oxidation of the Si–Si bond in the silicon cluster model SiH2F-SiH3 by HO2⁻ in aqueous solution, stepwise oxidation mechanism, 3 additional explicit waters, etchant concentration 1 mol/L; ωB97M-V/C-PCM//B3LYP-D4 (remark: this method missed its lab check); Δ‡G at 25 °C (greatest increase from the reactants or any preceding local minimum): 33.6 kJ mol⁻¹; log10 of the Eyring rate constant per bond (s⁻¹) at 25 °C and 1 M etchant: 6.9
aqueous reaction Si(NH2)2(OH)-NHSiH3 + HF + CH3COOH (Si–N cleavage, silicon nitride cluster model), extra explicit H2O: 3, etchant: 1 mol/L, preassociated, mechanism: associative; PBE0-D3(BJ)/SMD//B3LYP-D4 (remark: this method missed its lab check; probably overstates the barrier, as another protonated group would leave first; a lower path may exist; ωB97M-V's Si-N barriers are far below those from measured etch rates); ΔG‡ at 25 °C (maximum rise in G from the reactants or any prior on- or off-path minimum): 60.1 kJ mol⁻¹; decadic logarithm of the Eyring–Polanyi rate per bond in s⁻¹ at 25 °C with the pre-formed etchant complex at 1 mol dm⁻³: 2.3
HF2⁻ attack on the germanium model cluster Ge(GeH3)2(OH)-H in water with cleavage of the Ge–H bond, plus 3 explicit H2O, etchant conc. 1 M, proceeding associatively; ωB97M-V/SMD//B3LYP-D4 (remark: this method missed its lab check; ωB97M-V's barriers for Ge and SiGe are far above those from measured etch rates); Δ‡G at 25 °C (greatest increase from the reactants or any preceding local minimum): 116.2 kJ mol⁻¹; log10 of the Eyring rate constant per bond (s⁻¹) at 25 °C and 1 M etchant: -7.6; log10 of the dilute-limit bimolecular TST rate constant per bond in M⁻¹ s⁻¹ at 25 °C: -7.6
splitting of the silicon model compound SiH2(OH)-SiH(SiH3)2 at the Si-Si bond by the F⁻ anion in water, plus 3 explicit H2O, etchant conc. 1 M, proceeding associatively; ωB97M-V/C-PCM//B3LYP-D4 (remark: this method missed its lab check); Δ‡G at 25 °C (greatest increase from the reactants or any preceding local minimum): 35.8 kJ mol⁻¹; log10 of the Eyring rate constant per bond (s⁻¹) at 25 °C and 1 M etchant: 6.5
Si-H bond cleavage in Si(GeH3)(SiH3)(OH)-H (a cluster model of SiGe) by F⁻ in aqueous solution, plus 3 explicit H2O, etchant conc. 1 M, proceeding associatively; LC-ωPBE-D3(BJ)/SMD//B3LYP-D4 (remark: this method missed its lab check); Δ‡G at 25 °C (greatest increase from the reactants or any preceding local minimum): 95.0 kJ mol⁻¹; log10 of the Eyring rate constant per bond (s⁻¹) at 25 °C and 1 M etchant: -3.9
the aqueous cleavage of the Si-N bond of Si(NH2)3-NHCH3 (a cluster model of SiCN) by F⁻, 3 further explicit waters, etchant at 1 mol/L, associative path; DLPNO-CCSD(T)/CBS//B3LYP-D4 plus ωB97M-V/SMD solvation (remark: this method missed its lab check; ωB97M-V's Si-N barriers are far below those from measured etch rates); Δ‡G at 25 °C (greatest increase from the reactants or any preceding local minimum): 80.0 kJ mol⁻¹; log10 of the Eyring rate constant per bond (s⁻¹) at 25 °C and 1 M etchant: -1.2
Ge–Si hydrolysis (cluster: GeH(GeH3)2-SiH3, model for: SiGe, reagent and solvent: water), direct reaction in pure water with no adduct, 3 more waters included explicitly, alternative to the lowest route found; PBE0-D3(BJ)/SMD//B3LYP-D4 (remark: this method missed its lab check; ωB97M-V's barriers for Ge and SiGe are far above those from measured etch rates); Δ‡G at 25 °C (greatest increase from the reactants or any preceding local minimum): 197.6 kJ mol⁻¹
the aqueous cleavage of the Si-H bond of Si(SiH3)(PH2)(OH)-H (a cluster model of silicon with phosphorus) by water, 3 further explicit waters, in pure water, associative path; LC-ωPBE-D3(BJ)/SMD//B3LYP-D4 (remark: this method missed its lab check); Δ‡G at 25 °C (greatest increase from the reactants or any preceding local minimum): 99.2 kJ mol⁻¹; lg(k/s⁻¹) per bond from Eyring theory in pure H2O at 25 °C: -4.6